Compound	Symmetry	Case	Functional	Result
Na3In3Ga2N6	P-6	-	revTPSS	density of electronic states g(E) within roughly 0.4 eV on either side of the Fermi level 0.469 states/eV per atom
tetragonal InAgGeS4	I-4, #82	-	MACE-MPA-0+D3(BJ) (machine-learned potential)	single-crystal elastic constant C44 20.80 GPa; VRH Poisson's ratio 0.345; longitudinal wave velocity of the polycrystalline aggregate 3.463 km/s; polycrystalline transverse sound velocity 1.683 km/s; elastic-constant Debye temperature T$_D$ 195.5 K
MgZrPt$_4$Ga$_2$	No. 38	+1% (001) biaxial strain	PET-OMAD-S (machine-learned potential)	mean atomic volume 16.3 Å³/atom
ZnSe2	Fm-3m	-	SevenNet-l3i5 (machine-learned potential)	mean atomic volume 20.9 Å³/atom
Fe$_2$Pd$_3$Ni$_3$	No. 47	-2% (001) biaxial strain	DFT-LDA	net magnetization 1.11 μB/atom
Cs$_2$CoF$_5$	No. 123	-	GGA-PBEsol	mean atomic volume 20.9 Å³/atom
RhNi6Cu	P4/mmm	-	optPBE-vdW	net magnetization 0.50 μB/atom
TiV5	P-3m1	-	PET-OMat-S (machine-learned potential)	single-crystal elastic constant C11 161.4 GPa; single-crystal elastic constant C12 145.9 GPa; single-crystal elastic constant C13 135.0 GPa; single-crystal elastic constant C33 175.7 GPa; single-crystal elastic constant C44 32.04 GPa
ordered Ga$_2$SSe$_{1.5}$Te$_{0.5}$	No. 6	-	r2SCAN+D3(BJ)	density of electronic states g(E) within roughly 0.2 eV on either side of the Fermi level 0.110 states/eV per atom
Rb$_2$AuRhF$_6$	No. 225	-	HSE	heat of formation -2.00 eV/atom
BaHfAsPO$_8$	No. 8	+2.4% equibiaxial strain in (100), other strain components zero	B3LYP	calculated E$_g$ 6.53 eV
Ba$_2$PtCu	No. 38	-	SCAN	calculated E$_g$ 0.00 eV